r2SCAN+rVV10 predicts that BeZnTe2 (R3m) has a D_calc of 5.42 g/cm3, a decomposition energy ΔE_d (compound minus competing phases) of 28 meV atom⁻¹ and a cohesive energy per atom of 3.11 eV atom⁻¹.
r2SCAN predicts that LuY2ScGa2Sb2O14 (C2/m) has a net magnetization of 0.00 Bohr magnetons per atom.